Simulation summary

Q: What does HSE06 on r²SCAN geometries give for an O atom (bonded to 1 In and 3 Zn; 3.08 Å from the defect) at an O vacancy (charge 0; the missing O was bonded to 1 In, 1 Ga and 1 Zn; nearest metals Ga at 1.4 Å, Zn at 1.8 Å, In at 2.2 Å, Zn at 3.0 Å and In at 3.5 Å) in low-density a-InGaZnO₄ (ρ = 5.24 g/cm³) (remark: such values missed their lab check; a learned potential made the glass)?
A: The ¹⁷O quadrupole coupling constant (C_Q) is 2.45 MHz.